DFT results

Compound & Case & Theory & Remark & Result \\
\hline
CH$_3$CHO(ads) → CH$_3$CO(ads) + H(ads) on the Ru(0001) surface & - & RPBE//rev-vdW-DF2 & not checked against measurements & reaction energy at infinite separation of the adsorbed species -0.68 eV \\
amorphous SiO2 with 4.1 OH per nm² & reaction O-H* + Hf(NMe2)4 → O-Hf(NMe2)3* + HNMe2 (Hf(NMe2)4 = tetrakis(dimethylamido)hafnium) at a full inhibitor layer of butyl(dimethylamino)dimethylsilane (bound by SiMe2(nBu)(NMe2) + H* → SiC6H15* + C2H7N; 2.1 per nm²), less one molecule per cell,, 1.45 nm² cell & optB88-vdW//r2SCAN+rVV10 & not checked against measurements; one patch of a glass that a learned potential made; the slab has a lower form & ΔE$_{rxn}$ (separated reactants → adsorbed products) -2.34 eV; reaction energy from the separated reactants to the separated products -1.84 eV \\